Computed values

A neutral Sn vacancy (V_Sn) (site 1 of 2) in orthorhombic HfSn₃O₈ (Immm, orthorhombic) (24-atom supercell) was studied in HSE06, where its calculated largest Eg near the Fermi energy equals 1.179 eV, its calculated energy gap between occupied and unoccupied states equals 0.000 eV, its net μ_spin per cell equals 4 μ_B and its largest local spin magnetic moment μ_spin equals 0.731 μ_B. Within LDA, a Si substitutional on Ga (Si_Ga) in rhombohedral Ti₅Ga₂C₃ (R-3m, rhombohedral) (1 out of 8) is found to have a DOS within ~0.4 eV of EF of 0.332 states/eV per atom. Within r2SCAN, a neutral Ti vacancy (V_Ti) in rhombohedral TiNb₃C₂N₂ (R3m, rhombohedral) (32-atom supercell) is found to have a mean outward relaxation of the nearest neighbours around the defect of 0.085 angstrom and a maximum displacement of a host atom from its unrelaxed position of 0.123 angstrom. the rhombohedral ZrInSeS (11-20) surface (R3m, rhombohedral) (3.6 Å slab) was studied in optB86b-vdW, where its work function φ equals 4.4 eV.